With r²SCAN, we obtain for tetragonal copper(I) sulfide (temperature: 600, carriers: holes, doping: 19) a hole drift mobility along the second-best axis at T = 600 K from AMSET of 9 cm²/Vs, a relative contribution of polar optical phonons to hole scattering in the pure crystal at 600 K of 87 %, an inverse hole lifetime due to polar phonons in the impurity-free crystal at 600 K of 74.0 per ps, a μ_h (p = 10¹⁹ cm⁻³, 600 K, AMSET) of 6 cm²/Vs, an AMSET-predicted p-type electrical conductivity at a carrier density of 10¹⁹ cm⁻³ and T = 600 K of 10 S/cm and a (S²σ)_max for hole doping along the highest-PF axis (AMSET, T = 600 K) of 40.8 μW/(cm K²).
With r²SCAN, we obtain for Lu₂Sc₂C₃ in I2₁3 (temperature: 600, carriers: holes, doping: 19) a hole drift mobility along the second-best axis at T = 600 K from AMSET of 82 cm²/Vs, a relative contribution of polar optical phonons to hole scattering in the pure crystal at 600 K of 97 %, an inverse hole lifetime due to polar phonons in the impurity-free crystal at 600 K of 66.8 per ps, a μ_h (p = 10¹⁹ cm⁻³, 600 K, AMSET) of 76 cm²/Vs, an AMSET-predicted p-type electrical conductivity at a carrier density of 10¹⁹ cm⁻³ and T = 600 K of 121 S/cm and a (S²σ)_max for hole doping along the highest-PF axis (AMSET, T = 600 K) of 24.4 μW/(cm K²).
Calculations on Cu₄MgNb₂Te₈ in I4̄m2 (temperature: 600, carriers: holes, doping: 19) with r²SCAN yield a hole drift mobility along the second-best axis at T = 600 K from AMSET of 42 cm²/Vs, a relative contribution of polar optical phonons to hole scattering in the pure crystal at 600 K of 91 %, an inverse hole lifetime due to polar phonons in the impurity-free crystal at 600 K of 61.6 per ps, a μ_h (p = 10¹⁹ cm⁻³, 600 K, AMSET) of 19 cm²/Vs, an AMSET-predicted p-type electrical conductivity at a carrier density of 10¹⁹ cm⁻³ and T = 600 K of 31 S/cm and a (S²σ)_max for hole doping along the highest-PF axis (AMSET, T = 600 K) of 24.4 μW/(cm K²).